First-principles data

Task: estimate the ωB97X-D3(BJ) result for gaseous GeF2(OH) (name: difluoro(hydroxo)germanium).
Answer: Hirshfeld spin population on the hydroxo ligand 0.15